Simulation summary

Q: What does PBEsol give for Mn segregated to the Σ11 (113)[1-10] symmetric tilt GB in face-centred cubic Ir (substitutional (Ir replaced), solute loading 1.17 atoms per nm²)?
A: The Mn dopant magnetic moment is 2.67 μ_B.

Q: What does LDA give for Σ3 (112)[1-10] symmetric tilt grain boundary of CsCl-structured RuAl with substitutional Mn on Al sites (number of solute atoms per unit GB area = 1.15 nm⁻²) (remark: the functionals differ on the solute's moment)?
A: The Mn dopant magnetic moment is 1.42 μ_B.

Task: estimate the LDA result for Mn replacing Ni at a (110) twin boundary in NiSi (MnP-type) (number of solute atoms per unit GB area = 2.94 nm⁻²) (remark: the functionals differ on the solute's moment).
Answer: Mn dopant magnetic moment 0.60 μ_B

Q: What does PBEsol give for Mn at the Σ7 (111) twist grain boundary in fcc Cu (substitutional (Cu replaced), solute loading 0.86 atoms per nm²) (remark: the solute changed the boundary's structure)?
A: The Mn dopant magnetic moment is 3.51 μ_B.

Task: estimate the r2SCAN result for Mn at the Σ5 (210)[001] symmetric tilt grain boundary in bcc Mo (substituting for Mo, 1.13 solute atoms per nm²) (remark: the functionals differ on the solute's moment).
Answer: Mn dopant magnetic moment 2.56 μ_B

Q: What does PBEsol give for substitutional Mn on the Mo site at the (112)[1-10] symmetric tilt grain boundary of C11b MoSi2 (number of solute atoms per unit GB area = 1.22 nm⁻²) (remark: the functionals differ on the solute's moment)?
A: The Mn dopant magnetic moment is 0.00 μ_B.